According to harmonic transition-state theory on RPBE//rev-vdW-DF2, the reaction Sc(Cp)* → Sc(cyclo[CCHCHCHCH])* + H* on Al/Sc-terminated Al3Sc(111) precovered with 6.9 Sc per nm² (1.16 nm² cell) (remark: the program warned about an electronic state) has a lg(k_fwd/s⁻¹) at 200 °C of 5.0, a lg(k_fwd/s⁻¹) at 300 °C of 6.2, a lg(k_fwd/s⁻¹) at 400 °C of 7.1 and a log10 of the reverse rate coefficient in s⁻¹ per surface site at 300 °C, for unit coverages of the reacting species of 1.6.
According to HSE06 on r2SCAN geometries, an O atom (bonded to 1 In and 2 Zn; 3.33 Å from the defect) at an O vacancy (charge 0; the missing O was bonded to 1 In and 2 Zn; nearest metals Zn at 1.6 Å, Zn at 1.7 Å, In at 1.8 Å, Zn at 2.8 Å and In at 3.0 Å) in amorphous mixed oxide of indium, gallium and zinc in the atomic proportions 1:1:4 (remark: such values missed their lab check; a learned potential made the glass; the sign means little, as η is near 1) has a ¹⁷O quadrupole coupling constant (C_Q) of -3.60 MHz.
At the r2SCAN + dilute-defect thermodynamics level, a single additional Mo atom in monoclinic Al₈Mo₃ [C2/m] (having taken the site of one Al, which it pushed off, cell with β = 101°) (remark: not checked against measurements) shows an effective energy of formation of the defect at low temperature, stoichiometric crystal of 5.75 eV.
At the r2SCAN level, an O atom (bonded to 1 In and 3 Zn; 2.84 Å from the defect) at interstitial H (charge -1; as a hydroxyl; nearest metals In at 2.4 Å, In at 2.7 Å, In at 2.7 Å, In at 2.8 Å and Zn at 2.8 Å) in amorphous In-Zn oxide (In:Zn = 2:1) (remark: such values missed their lab check; a learned potential made the glass; the structure isn't a minimum in HSE06; it may ionize in a larger cell; metals trap two of the electrons, and in HSE06 such forms are almost never as stable as charge +1) shows a ¹⁷O quadrupole coupling constant (C_Q) of -1.88 MHz and a quadrupolar asymmetry parameter η_Q of 0.63.